DFT results

SnZnO2 in P4/nmm, 2 + 2 superlattice by LDA => orientationally averaged effective hole mass (harmonic average) 0.534 m_e
Na4SiGeO6 in Cm, 1 + 1 superlattice by LDA => orientationally averaged effective hole mass (harmonic average) 3.402 m_e
cubic STO in Pm-3m by PBE (remark: doubtful) => orientationally averaged effective hole mass (harmonic average) 1.168 m_e
Cd2ZnHgS2Se2 in R3m, 1 + 1 superlattice by AM05 (remark: doubtful: the gap is so narrow that the bands may be inverted) => orientationally averaged effective hole mass (harmonic average) 0.136 m_e
MgSn2I3Br3 in P31m, 1 + 1 superlattice by PBEsol+D3(BJ) => orientationally averaged effective hole mass (harmonic average) 0.469 m_e
InGa2N3 in Imm2 by PBE => orientationally averaged effective hole mass (harmonic average) 0.189 m_e
CuRbS2 in Cmcm by PBEsol (remark: doubtful) => orientationally averaged effective hole mass (harmonic average) 2.018 m_e
SnCsClIBr in Pmmm, 1 + 1 superlattice by PBE => orientationally averaged effective hole mass (harmonic average) 0.359 m_e
Sr2SeSO6 in Pm, 1 + 1 superlattice by PBEsol (remark: doubtful) => orientationally averaged effective hole mass (harmonic average) 2.719 m_e
AgNaCl2 in P4/mmm, 1 + 1 superlattice by r2SCAN => orientationally averaged effective hole mass (harmonic average) 0.710 m_e
Ga2AsP in P-4m2 by PBE => orientationally averaged effective hole mass (harmonic average) 0.123 m_e
AgAlTe2 in I-42d by LDA => orientationally averaged effective hole mass (harmonic average) 0.218 m_e
cubic barium zirconate in Pm-3m by PBEsol (remark: doubtful) => orientationally averaged effective hole mass (harmonic average) 1.275 m_e
TiZrHf2O8 in P-4m2, 1 + 1 superlattice by PBE (remark: doubtful) => orientationally averaged effective hole mass (harmonic average) 1.159 m_e
Al4P3As in Amm2 by PBE => orientationally averaged effective hole mass (harmonic average) 0.306 m_e, Voigt–Reuss–Hill shear modulus 45.26 GPa, E_VRH 113.9 GPa, highest Γ-point phonon frequency of the simulation cell 417.5 cm⁻¹, ν_VRH 0.259, Vickers hardness H_V from an empirical formula 6.834 GPa
LiNaSb2Se4 in P2_1/m, 2 + 2 superlattice by r2SCAN (remark: doubtful: differences from other cells or methods may come from unequal k-meshes, smearings or other settings) => orientationally averaged effective hole mass (harmonic average) 0.420 m_e